Relaxed structures from a DFT study of Ni on Al's site at the threading edge (a-type) dislocation in AlN (P63mc)

They can include metastable forms and reference structures, such as a clean host or a free molecule. Learned potentials proposed many of the starting structures, and made any amorphous part.

The defect in the dipole's cell (Al339N340Ni, charge +1), relaxed in r2SCAN:
680
Lattice="26.4386 0 -0.0002 1.6211 26.9622 -0.0001 0 0 9.9566" pbc="T T T"
Al 20.372 21.888 0.008
Al 23.964 21.868 0.003
N 8.98 9.062 1.829
N 22.187 16.245 1.84
N 20.893 19.114 1.808
N 23.481 19.107 1.806
N 18.923 0.202 1.899
N 22.188 0.176 1.899
N 15.626 0.341 1.901
N 25.482 0.264 1.898
N 2.37 0.424 1.897
N 12.301 0.538 1.901
N 5.698 0.589 1.899
N 8.999 0.649 1.902
N 20.57 2.832 1.894
N 23.809 2.846 1.895
N 0.642 2.943 1.896
N 17.326 2.902 1.897
N 3.96 3.106 1.899
N 14.036 3.058 1.901
N 7.325 3.302 1.903
N 10.682 3.277 1.904
N 19.006 5.522 1.892
N 22.19 5.489 1.89
N 25.382 5.534 1.892
N 15.802 5.634 1.898
N 2.171 5.658 1.898
N 12.526 5.839 1.908
N 5.469 5.872 1.908
N 8.976 6.255 1.932
N 20.657 8.192 1.881
N 23.726 8.194 1.881
N 17.608 8.284 1.883
N 26.782 8.292 1.882
N 3.342 8.479 1.88
N 14.616 8.461 1.881
N 11.741 8.732 1.859
N 6.212 8.764 1.856
N 22.19 10.889 1.872
N 19.207 10.956 1.874
N 25.176 10.956 1.873
N 1.681 11.146 1.877
N 16.266 11.14 1.877
N 4.587 11.388 1.872
N 13.363 11.372 1.874
N 7.484 11.629 1.86
N 10.475 11.621 1.861
N 20.715 13.614 1.862
N 23.663 13.611 1.862
N 17.806 13.819 1.874
N 26.574 13.814 1.873
N 3.048 14.045 1.875
N 14.895 14.041 1.876
N 5.98 14.249 1.871
N 11.971 14.244 1.872
N 8.977 14.317 1.87
N 19.334 16.483 1.867
N 25.042 16.471 1.866
N 1.506 16.708 1.876
N 16.432 16.716 1.877
N 4.456 16.894 1.876
N 13.488 16.897 1.877
N 7.462 16.991 1.876
N 10.488 16.992 1.876
N 18.067 19.372 1.876
N 26.301 19.353 1.874
N 2.836 19.524 1.88
N 15.099 19.541 1.881
N 5.889 19.636 1.881
N 12.056 19.646 1.882
N 8.975 19.678 1.882
N 24.018 21.837 1.886
N 20.324 21.857 1.887
N 17.019 22.087 1.898
N 27.337 22.051 1.897
N 4.159 22.212 1.892
N 13.778 22.246 1.893
N 7.376 22.306 1.89
N 10.575 22.319 1.89
N 22.171 24.456 1.904
N 25.498 24.538 1.904
N 18.846 24.582 1.905
N 2.403 24.72 1.897
N 15.515 24.789 1.899
N 5.708 24.876 1.895
N 12.234 24.928 1.897
N 8.978 24.958 1.896
Ni 22.191 20.615 1.95
Al 22.183 17.975 2.448
Al 18.937 2.01 2.474
Al 22.189 1.983 2.474
Al 15.657 2.144 2.476
Al 25.46 2.064 2.475
Al 2.329 2.217 2.476
Al 12.332 2.342 2.478
Al 5.668 2.391 2.477
Al 8.999 2.462 2.478
Al 20.591 4.63 2.476
Al 23.793 4.643 2.476
Al 0.579 4.735 2.478
Al 17.384 4.7 2.477
Al 3.852 4.892 2.482
Al 14.135 4.851 2.482
Al 7.217 5.091 2.5
Al 10.802 5.06 2.508
Al 19.104 7.318 2.478
Al 22.192 7.284 2.477
Al 25.284 7.329 2.478
Al 1.911 7.448 2.481
Al 16.048 7.428 2.481
Al 4.905 7.634 2.481
Al 13.057 7.608 2.483
Al 7.72 7.924 2.484
Al 10.222 7.901 2.483
Al 20.681 9.981 2.476
Al 23.701 9.983 2.476
Al 17.683 10.08 2.478
Al 26.703 10.087 2.478
Al 3.215 10.28 2.477
Al 14.737 10.265 2.478
Al 6.114 10.542 2.476
Al 11.836 10.519 2.476
Al 8.977 10.767 2.478
Al 19.209 12.739 2.474
Al 22.188 12.665 2.472
Al 25.171 12.738 2.474
Al 1.661 12.944 2.474
Al 16.284 12.94 2.475
Al 4.574 13.179 2.475
Al 13.373 13.167 2.475
Al 7.494 13.384 2.478
Al 10.458 13.378 2.478
Al 20.703 15.375 2.47
Al 23.669 15.371 2.47
Al 17.81 15.611 2.473
Al 26.567 15.604 2.472
Al 3.037 15.839 2.475
Al 14.905 15.838 2.476
Al 5.983 16.026 2.477
Al 11.964 16.023 2.477
Al 8.975 16.091 2.477
Al 24.966 18.248 2.475
Al 19.404 18.265 2.475
Al 1.406 18.5 2.475
Al 16.527 18.511 2.476
Al 4.394 18.68 2.475
Al 13.547 18.684 2.476
Al 7.442 18.774 2.475
Al 10.506 18.775 2.475
Al 18.601 21.114 2.454
Al 25.75 21.09 2.453
Al 2.583 21.298 2.468
Al 15.345 21.318 2.469
Al 5.794 21.419 2.471
Al 12.153 21.43 2.472
Al 8.977 21.464 2.472
Al 20.491 23.642 2.469
Al 23.845 23.622 2.469
Al 27.217 23.835 2.47
Al 17.13 23.877 2.471
Al 4.091 23.998 2.472
Al 13.842 24.037 2.473
Al 7.358 24.096 2.473
Al 10.597 24.11 2.473
Al 22.172 26.283 2.471
Al 25.47 26.348 2.472
Al 18.874 26.394 2.473
Al 2.36 26.512 2.474
Al 15.549 26.589 2.474
Al 5.684 26.67 2.474
Al 12.25 26.729 2.474
Al 8.978 26.757 2.474
N 7.699 7.843 4.343
N 10.246 7.824 4.344
N 8.976 10.733 4.335
N 20.691 15.349 4.344
N 23.68 15.345 4.344
N 22.184 17.927 4.296
N 19.414 18.228 4.347
N 24.956 18.211 4.345
N 18.934 2.031 4.386
N 22.191 2.004 4.385
N 25.463 2.09 4.385
N 2.333 2.249 4.387
N 15.651 2.172 4.389
N 5.675 2.424 4.392
N 12.321 2.375 4.393
N 8.999 2.491 4.394
N 20.591 4.643 4.38
N 17.384 4.715 4.383
N 23.793 4.658 4.379
N 0.578 4.755 4.382
N 3.853 4.918 4.388
N 14.132 4.874 4.39
N 7.241 5.131 4.398
N 10.763 5.108 4.399
N 19.106 7.316 4.371
N 22.192 7.285 4.371
N 25.282 7.33 4.37
N 1.903 7.442 4.369
N 16.055 7.419 4.37
N 4.887 7.611 4.363
N 13.074 7.585 4.365
N 20.677 9.972 4.364
N 23.704 9.975 4.364
N 17.675 10.063 4.366
N 26.711 10.072 4.365
N 14.728 10.241 4.367
N 3.224 10.257 4.366
N 6.121 10.512 4.356
N 11.829 10.488 4.359
N 22.188 12.65 4.356
N 19.195 12.719 4.359
N 25.184 12.719 4.358
N 1.678 12.92 4.364
N 16.267 12.915 4.365
N 13.357 13.142 4.364
N 4.589 13.155 4.363
N 7.501 13.362 4.354
N 10.449 13.355 4.355
N 17.798 15.586 4.359
N 26.579 15.579 4.358
N 3.046 15.82 4.366
N 14.895 15.817 4.367
N 5.99 16.011 4.363
N 11.956 16.007 4.364
N 8.975 16.078 4.362
N 1.393 18.485 4.369
N 16.539 18.495 4.37
N 4.389 18.673 4.371
N 13.551 18.675 4.372
N 7.441 18.771 4.371
N 10.507 18.771 4.371
N 18.626 21.117 4.396
N 25.721 21.094 4.396
N 2.569 21.307 4.386
N 15.359 21.324 4.387
N 5.789 21.43 4.381
N 12.158 21.439 4.381
N 8.978 21.474 4.379
N 20.487 23.678 4.391
N 23.848 23.658 4.391
N 17.13 23.901 4.389
N 27.215 23.861 4.387
N 4.091 24.024 4.385
N 7.36 24.118 4.384
N 10.598 24.13 4.384
N 13.842 24.057 4.386
N 22.171 26.307 4.39
N 18.868 26.421 4.39
N 25.473 26.376 4.388
N 2.364 26.544 4.386
N 15.543 26.619 4.39
N 5.689 26.702 4.387
N 8.98 26.784 4.388
N 12.248 26.755 4.389
Al 12.541 5.839 4.944
Al 5.449 5.873 4.942
Al 8.976 6.281 4.868
N 22.181 20.726 4.875
Al 18.92 0.227 4.963
Al 22.191 0.202 4.963
Al 25.486 0.294 4.963
Al 15.621 0.367 4.963
Al 2.372 0.454 4.963
Al 5.699 0.612 4.962
Al 12.297 0.56 4.962
Al 8.998 0.666 4.962
Al 20.571 2.85 4.962
Al 17.326 2.922 4.962
Al 23.81 2.867 4.962
Al 0.641 2.967 4.961
Al 3.958 3.129 4.96
Al 14.036 3.079 4.961
Al 7.325 3.322 4.956
Al 10.679 3.3 4.956
Al 19.012 5.531 4.961
Al 22.19 5.499 4.961
Al 25.377 5.546 4.96
Al 15.815 5.64 4.958
Al 2.156 5.667 4.957
Al 20.658 8.189 4.963
Al 23.725 8.192 4.963
Al 17.613 8.276 4.964
Al 26.777 8.286 4.963
Al 14.625 8.447 4.966
Al 3.333 8.466 4.965
Al 6.212 8.74 4.96
Al 11.742 8.711 4.96
Al 8.978 9.017 4.957
Al 19.201 10.941 4.964
Al 22.19 10.877 4.964
Al 25.182 10.942 4.964
Al 1.69 11.127 4.964
Al 16.258 11.12 4.964
Al 4.595 11.369 4.964
Al 13.354 11.352 4.965
Al 7.492 11.608 4.965
Al 10.464 11.599 4.965
Al 20.708 13.592 4.963
Al 23.669 13.589 4.963
Al 17.791 13.793 4.963
Al 26.59 13.789 4.962
Al 3.063 14.025 4.964
Al 14.881 14.02 4.965
Al 5.992 14.233 4.965
Al 11.958 14.227 4.966
Al 8.977 14.306 4.965
Al 22.187 16.217 4.953
Al 19.324 16.442 4.961
Al 25.052 16.43 4.961
Al 1.513 16.687 4.966
Al 16.425 16.694 4.967
Al 4.462 16.88 4.968
Al 13.481 16.882 4.968
Al 7.464 16.984 4.967
Al 10.485 16.984 4.967
Al 23.445 19.04 4.981
Al 20.931 19.052 4.98
Al 26.269 19.333 4.972
Al 18.097 19.35 4.973
Al 2.821 19.517 4.971
Al 15.113 19.531 4.971
Al 5.885 19.636 4.968
Al 12.06 19.644 4.968
Al 8.975 19.68 4.967
Al 20.358 21.895 4.998
Al 23.979 21.876 4.996
Al 17.028 22.106 4.971
Al 27.327 22.074 4.971
Al 4.155 22.23 4.967
Al 7.376 22.321 4.965
Al 10.576 22.331 4.965
Al 13.782 22.259 4.967
Al 22.171 24.489 4.966
Al 18.837 24.612 4.966
Al 25.506 24.572 4.965
Al 2.405 24.749 4.965
Al 15.512 24.812 4.965
Al 5.71 24.9 4.964
Al 12.233 24.946 4.964
Al 8.979 24.976 4.964
N 11.741 8.732 6.838
N 6.213 8.764 6.835
N 8.98 9.062 6.808
N 22.19 10.886 6.85
N 7.484 11.629 6.839
N 10.475 11.621 6.84
N 20.715 13.609 6.84
N 23.663 13.606 6.84
N 5.98 14.249 6.849
N 8.977 14.317 6.848
N 22.187 16.237 6.812
N 19.327 16.464 6.842
N 25.049 16.451 6.84
N 20.895 19.107 6.835
N 23.479 19.098 6.834
N 18.922 0.203 6.878
N 22.189 0.177 6.877
N 15.625 0.342 6.879
N 25.483 0.266 6.876
N 2.37 0.424 6.876
N 12.301 0.538 6.879
N 5.698 0.589 6.878
N 8.999 0.649 6.88
N 20.57 2.832 6.873
N 23.809 2.846 6.873
N 0.643 2.943 6.875
N 17.325 2.903 6.875
N 3.961 3.106 6.877
N 14.035 3.059 6.879
N 7.325 3.302 6.882
N 10.682 3.277 6.882
N 19.006 5.522 6.87
N 22.19 5.489 6.868
N 25.382 5.534 6.87
N 15.802 5.634 6.876
N 2.171 5.657 6.876
N 12.526 5.839 6.886
N 5.469 5.872 6.886
N 8.976 6.255 6.91
N 20.657 8.191 6.859
N 23.726 8.193 6.859
N 17.608 8.283 6.861
N 26.782 8.291 6.86
N 3.342 8.479 6.858
N 14.616 8.46 6.859
N 19.207 10.954 6.852
N 25.176 10.954 6.851
N 1.682 11.144 6.855
N 16.265 11.138 6.856
N 4.587 11.388 6.85
N 13.362 11.372 6.852
N 17.803 13.813 6.852
N 26.577 13.809 6.85
N 3.049 14.045 6.854
N 14.895 14.041 6.855
N 11.971 14.244 6.85
N 1.505 16.707 6.855
N 16.432 16.715 6.856
N 4.456 16.894 6.855
N 13.488 16.897 6.855
N 7.462 16.991 6.854
N 10.488 16.992 6.854
N 18.077 19.371 6.852
N 26.29 19.352 6.851
N 2.831 19.523 6.858
N 15.103 19.54 6.859
N 5.888 19.636 6.86
N 12.057 19.645 6.86
N 8.975 19.678 6.86
Al 22.185 20.675 6.907
N 23.982 21.84 6.891
N 20.362 21.857 6.889
N 27.331 22.05 6.877
N 17.025 22.086 6.878
N 4.157 22.212 6.87
N 13.779 22.245 6.871
N 7.376 22.306 6.869
N 10.575 22.319 6.869
N 22.172 24.46 6.882
N 25.502 24.544 6.88
N 18.844 24.586 6.881
N 2.402 24.72 6.875
N 15.516 24.789 6.877
N 5.708 24.876 6.874
N 12.234 24.928 6.875
N 8.978 24.957 6.874
Al 20.702 15.368 7.447
Al 23.67 15.364 7.447
Al 22.184 17.956 7.442
Al 19.406 18.24 7.447
Al 24.963 18.223 7.446
Al 18.613 21.116 7.435
Al 25.738 21.092 7.435
Al 2.58 21.298 7.446
Al 15.348 21.318 7.447
Al 5.793 21.419 7.45
Al 23.855 23.635 7.448
Al 20.484 23.653 7.447
Al 27.216 23.836 7.449
Al 17.131 23.878 7.45
Al 18.937 2.011 7.453
Al 22.19 1.984 7.453
Al 15.657 2.145 7.454
Al 25.46 2.065 7.454
Al 2.329 2.217 7.455
Al 12.332 2.342 7.456
Al 5.668 2.391 7.455
Al 8.999 2.462 7.456
Al 20.591 4.63 7.454
Al 23.793 4.643 7.454
Al 0.579 4.736 7.456
Al 17.384 4.7 7.456
Al 3.852 4.891 7.46
Al 14.135 4.851 7.46
Al 7.217 5.091 7.478
Al 10.801 5.06 7.486
Al 19.104 7.318 7.457
Al 22.192 7.284 7.455
Al 25.284 7.329 7.457
Al 1.912 7.448 7.459
Al 16.048 7.428 7.46
Al 4.905 7.634 7.46
Al 13.057 7.608 7.461
Al 7.72 7.924 7.462
Al 10.222 7.901 7.461
Al 20.68 9.98 7.454
Al 23.702 9.982 7.454
Al 17.683 10.079 7.456
Al 26.704 10.086 7.456
Al 3.216 10.279 7.456
Al 14.736 10.264 7.456
Al 6.114 10.542 7.454
Al 11.836 10.519 7.454
Al 8.977 10.767 7.457
Al 19.208 12.736 7.452
Al 22.188 12.662 7.45
Al 25.172 12.736 7.452
Al 1.663 12.941 7.453
Al 16.282 12.937 7.453
Al 4.575 13.179 7.453
Al 13.372 13.167 7.454
Al 7.494 13.385 7.457
Al 10.458 13.378 7.457
Al 17.807 15.603 7.453
Al 26.57 15.596 7.452
Al 3.037 15.839 7.453
Al 14.904 15.838 7.454
Al 5.983 16.026 7.455
Al 11.964 16.023 7.456
Al 8.975 16.091 7.456
Al 1.401 18.499 7.454
Al 16.532 18.51 7.455
Al 4.392 18.68 7.453
Al 13.549 18.684 7.454
Al 7.442 18.774 7.453
Al 10.507 18.775 7.453
Al 12.153 21.43 7.45
Al 8.977 21.464 7.451
Al 4.091 23.998 7.451
Al 13.842 24.036 7.451
Al 7.358 24.096 7.451
Al 10.597 24.11 7.452
Al 22.172 26.285 7.45
Al 18.872 26.396 7.451
Al 25.472 26.351 7.451
Al 2.36 26.512 7.452
Al 15.549 26.59 7.452
Al 5.684 26.67 7.452
Al 12.25 26.729 7.453
Al 8.978 26.756 7.452
N 19.106 7.316 9.349
N 22.192 7.285 9.349
N 25.282 7.329 9.349
N 1.903 7.441 9.347
N 16.055 7.419 9.349
N 4.887 7.611 9.341
N 13.074 7.585 9.343
N 7.699 7.843 9.321
N 10.246 7.824 9.323
N 20.677 9.971 9.342
N 23.704 9.974 9.342
N 17.675 10.063 9.344
N 26.711 10.071 9.343
N 14.727 10.241 9.346
N 3.224 10.257 9.344
N 6.121 10.512 9.335
N 11.829 10.488 9.337
N 8.976 10.733 9.314
N 22.188 12.648 9.334
N 19.194 12.717 9.337
N 25.185 12.717 9.337
N 1.678 12.919 9.343
N 16.267 12.915 9.344
N 13.357 13.142 9.343
N 4.589 13.155 9.341
N 7.501 13.362 9.332
N 10.449 13.355 9.333
N 20.69 15.344 9.324
N 23.681 15.341 9.323
N 17.799 15.584 9.341
N 26.579 15.578 9.339
N 3.046 15.82 9.344
N 14.895 15.817 9.345
N 5.99 16.011 9.342
N 11.956 16.007 9.342
N 8.975 16.078 9.341
N 22.183 17.904 9.278
N 19.41 18.221 9.321
N 24.96 18.203 9.319
N 1.393 18.485 9.347
N 16.539 18.495 9.348
N 4.389 18.673 9.349
N 13.552 18.675 9.35
N 7.441 18.771 9.349
N 10.507 18.771 9.349
N 18.934 2.031 9.365
N 22.191 2.004 9.363
N 25.463 2.09 9.363
N 2.333 2.249 9.365
N 15.651 2.171 9.367
N 5.675 2.424 9.371
N 12.321 2.375 9.372
N 8.999 2.491 9.372
N 20.591 4.643 9.358
N 17.384 4.715 9.361
N 23.793 4.658 9.358
N 0.578 4.755 9.36
N 3.853 4.918 9.366
N 14.132 4.874 9.368
N 7.241 5.131 9.376
N 10.763 5.108 9.377
N 18.629 21.112 9.37
N 25.718 21.089 9.37
N 2.568 21.307 9.364
N 15.36 21.324 9.365
N 5.789 21.43 9.359
N 12.159 21.439 9.359
N 8.978 21.474 9.357
N 20.488 23.68 9.37
N 23.848 23.661 9.37
N 17.132 23.9 9.367
N 27.214 23.86 9.366
N 4.091 24.023 9.363
N 7.36 24.118 9.362
N 10.598 24.13 9.362
N 13.842 24.057 9.364
N 22.171 26.307 9.369
N 18.868 26.42 9.369
N 25.473 26.375 9.367
N 2.363 26.543 9.365
N 15.543 26.618 9.368
N 5.689 26.702 9.366
N 8.98 26.783 9.366
N 12.248 26.755 9.367
N 22.183 20.715 9.672
Al 8.976 6.281 9.846
Al 18.92 0.227 9.941
Al 22.191 0.202 9.941
Al 25.486 0.294 9.941
Al 15.621 0.367 9.941
Al 2.372 0.454 9.941
Al 5.699 0.612 9.94
Al 12.297 0.56 9.94
Al 8.998 0.666 9.94
Al 20.571 2.85 9.941
Al 17.326 2.922 9.941
Al 23.81 2.867 9.94
Al 0.641 2.967 9.94
Al 3.958 3.129 9.939
Al 14.036 3.079 9.939
Al 7.325 3.322 9.934
Al 10.679 3.3 9.934
Al 19.012 5.531 9.939
Al 22.19 5.499 9.939
Al 25.377 5.545 9.938
Al 15.815 5.64 9.937
Al 2.156 5.667 9.935
Al 12.541 5.839 9.923
Al 5.449 5.872 9.921
Al 20.658 8.188 9.941
Al 23.725 8.191 9.941
Al 17.613 8.276 9.943
Al 26.778 8.286 9.942
Al 14.625 8.447 9.944
Al 3.333 8.466 9.943
Al 6.212 8.74 9.938
Al 11.742 8.711 9.939
Al 8.978 9.017 9.935
Al 19.2 10.94 9.943
Al 22.19 10.876 9.942
Al 25.182 10.941 9.942
Al 1.69 11.127 9.942
Al 16.258 11.12 9.943
Al 4.595 11.369 9.942
Al 13.354 11.352 9.943
Al 7.492 11.608 9.943
Al 10.464 11.599 9.943
Al 20.707 13.589 9.942
Al 23.67 13.587 9.942
Al 17.791 13.792 9.941
Al 26.589 13.789 9.941
Al 3.063 14.025 9.942
Al 14.881 14.02 9.943
Al 5.992 14.233 9.944
Al 11.958 14.227 9.944
Al 8.977 14.306 9.943
Al 22.187 16.207 9.939
Al 19.326 16.443 9.94
Al 25.05 16.43 9.94
Al 1.512 16.687 9.944
Al 16.425 16.694 9.944
Al 4.462 16.88 9.946
Al 13.481 16.882 9.946
Al 7.464 16.984 9.945
Al 10.485 16.984 9.945
Al 20.936 19.062 9.91
Al 23.44 19.051 9.908
Al 2.821 19.517 9.949
Al 15.113 19.531 9.949
Al 5.884 19.636 9.947
Al 12.06 19.644 9.947
Al 8.975 19.68 9.945
Al 17.03 22.104 9.947
Al 27.324 22.071 9.948
Al 4.154 22.23 9.945
Al 7.376 22.32 9.944
Al 10.576 22.331 9.944
Al 13.782 22.258 9.945
Al 22.171 24.489 9.944
Al 18.84 24.61 9.946
Al 25.503 24.57 9.946
Al 2.404 24.749 9.944
Al 15.513 24.812 9.943
Al 5.709 24.9 9.943
Al 12.233 24.946 9.942
Al 8.979 24.976 9.942
Al 18.101 19.347 9.951
Al 26.267 19.33 9.951
